Co3Pt5 [Cmmm] / GGA-PBEsol / density of states within about 0.4 eV of the Fermi energy: 1.207 states/eV per atom / DOS spin polarization near E_F: -45.56 % / largest on-site spin moment: 1.945 Bohr magnetons
monoclinic TaNi2S3 [P21/m] / r2SCAN+D3(BJ) / density of states within about 0.4 eV of the Fermi energy: 0.580 states/eV per atom
Ta2NbMoSe8 [P-6m2], Bi substituting for Ta, 25% Bi / HSE / density of states within about 0.4 eV of the Fermi energy: 0.438 states/eV per atom
cubic HfZrMoIr [F-43m] / AM05 / density of states within about 0.4 eV of the Fermi energy: 0.848 states/eV per atom
rhombohedral Y8P3Se4S [R-3m] / LDA / density of states within about 0.4 eV of the Fermi energy: 0.351 states/eV per atom
orthorhombic Ru6GeSi5 [Pmmm] / LDA / density of states within about 0.4 eV of the Fermi energy: 0.180 states/eV per atom
Pd5Au2Sb [C2/m] / GGA-PBEsol / density of states within about 0.4 eV of the Fermi energy: 0.457 states/eV per atom
orthorhombic LaPtNi4 [Cmmm] / r2SCAN+rVV10 / density of states within about 0.4 eV of the Fermi energy: 0.835 states/eV per atom / DOS spin polarization near E_F: -50.36 % / largest on-site spin moment: 0.538 Bohr magnetons
monoclinic NbMo2Se6 [Cm] / r2SCAN+D3(BJ) / density of states within about 0.4 eV of the Fermi energy: 0.378 states/eV per atom
orthorhombic WTi2VO8 [Cmmm], P_O (next to 2 Ti and 1 V), 1 in 16 / GGA-PBEsol (remark: not the ground state) / density of states within about 0.4 eV of the Fermi energy: 0.457 states/eV per atom / DOS spin polarization near E_F: 40.20 % / total spin magnetic moment of the cell: 4.801 Bohr magnetons / largest on-site spin moment: 1.705 Bohr magnetons
monoclinic IrPt2S6 [C2/m] / rVV10 / density of states within about 0.4 eV of the Fermi energy: 0.481 states/eV per atom
hexagonal LaNi2Al3 [P6/mmm], Sr_La, 1 in 9 / r²SCAN / density of states within about 0.4 eV of the Fermi energy: 0.627 states/eV per atom
Ti2GaC MAX phase [P63/mmc], Fe substituting for Ga, 1 in 8 / HSE / density of states within about 0.4 eV of the Fermi energy: 0.320 states/eV per atom / DOS spin polarization near E_F: 3.18 % / largest on-site spin moment: 3.010 Bohr magnetons
tetragonal Ba2CaMg3 [P4/mmm], La_Ca, 1 in 4 / r²SCAN / density of states within about 0.4 eV of the Fermi energy: 0.903 states/eV per atom
trigonal Ru11Rh3 [P3m1], Au_Ru (site 5 of 11), 3.03% Au / HSE / density of states within about 0.4 eV of the Fermi energy: 0.718 states/eV per atom
tetragonal CaIr2SiGe [I4mm] / r²SCAN / density of states within about 0.4 eV of the Fermi energy: 0.278 states/eV per atom
HfTi2VN4 [P4mm] / OFR2 / density of states within about 0.4 eV of the Fermi energy: 0.548 states/eV per atom
orthorhombic Sr2Au3AgGa4 [C222] / r²SCAN / density of states within about 0.4 eV of the Fermi energy: 0.431 states/eV per atom
rhombohedral Co3NiO8 [R-3m], Ni_Co^0, 24-atom cell / r2SCAN+rVV10 (remark: doubtful: the cells may differ in a second way, such as a distortion that only some of them made, so their differences needn't come from the stated change) / density of states within about 0.4 eV of the Fermi energy: 0.222 states/eV per atom / DOS spin polarization near E_F: -75.73 % / largest on-site spin moment: 0.924 Bohr magnetons
tetragonal Sc2Zr2BiAs [I4mm] / mBEEF / density of states within about 0.4 eV of the Fermi energy: 0.836 states/eV per atom
tetragonal NbW7 [P4/mmm], Hf_Nb, 1 in 4 / r2SCAN+rVV10 / density of states within about 0.4 eV of the Fermi energy: 0.375 states/eV per atom
tetragonal Hf2IrAl8 [P4/mmm], Al_Hf^0, 33-atom cell / r²SCAN / density of states within about 0.4 eV of the Fermi energy: 0.339 states/eV per atom
monoclinic HfZr5C3O2 [Cm] / GGA-PBEsol / density of states within about 0.4 eV of the Fermi energy: 0.287 states/eV per atom / Hill shear modulus: 119.8 GPa / modulus of elasticity (Hill average): 299.5 GPa / enthalpy of mixing ΔH_mix from the C2/m end members Zr6C3O2 and Hf6C3O2: -2.511 meV/atom / ν_H: 0.250 / v_L (polycrystal): 6.725 km/s
tetragonal NbPd14Au [P4/mmm], V_Pd^0 (site 1 of 5), 32-atom cell / r2SCAN+SOC / density of states within about 0.4 eV of the Fermi energy: 1.041 states/eV per atom
tetragonal HfTaGe [I4/mmm], Zn_Ge, 1 in 10 / HSE / density of states within about 0.4 eV of the Fermi energy: 0.413 states/eV per atom
monoclinic Ge2SiC [Pm], V_Si^0 (next to 2 Ge and 2 Si), 24-atom cell / r²SCAN (remark: doubtful: the average over energy may be far from the value at the Fermi level itself, and can even change the other way) / density of states within about 0.4 eV of the Fermi energy: 0.125 states/eV per atom
orthorhombic PtCu [Pmc21], Pd_Pt (next to 9 Cu and 3 Pt), 1 in 12 / r2SCAN+SOC / density of states within about 0.4 eV of the Fermi energy: 0.672 states/eV per atom
C11b Cr2Al, Rh_Cr, 1 in 18 / LAK / density of states within about 0.4 eV of the Fermi energy: 0.621 states/eV per atom
orthorhombic Fe3Ni5 [Cmmm], Ru_Fe (next to 4 Fe and 8 Ni), 1 in 12 / r2SCAN+rVV10 / density of states within about 0.4 eV of the Fermi energy: 0.639 states/eV per atom / DOS spin polarization near E_F: -49.61 % / total spin magnetic moment of the cell: 48.07 Bohr magnetons / largest on-site spin moment: 3.135 Bohr magnetons
tetragonal CrRh6Sn [P4/mmm], V_Sn^0, 32-atom cell / r²SCAN / density of states within about 0.4 eV of the Fermi energy: 0.999 states/eV per atom / DOS spin polarization near E_F: 21.38 % / total spin magnetic moment of the cell: 4.772 Bohr magnetons / largest on-site spin moment: 2.647 Bohr magnetons
orthorhombic MnNiS4 [Imma], N_S (next to 2 Mn and 1 Ni), 12.5% N / PBEsol+SOC (remark: not the ground state) / density of states within about 0.4 eV of the Fermi energy: 0.425 states/eV per atom / total spin magnetic moment of the cell: 4.359 Bohr magnetons / largest on-site spin moment: 2.428 Bohr magnetons / largest orbital moment magnitude on any atom: 0.004 Bohr magnetons
orthorhombic Ta3MoAsP3 [Amm2], As_i^0, 24-atom cell / GGA-PBEsol (remark: doubtful: the average over energy may be far from the value at the Fermi level itself, and can even change the other way) / density of states within about 0.4 eV of the Fermi energy: 0.405 states/eV per atom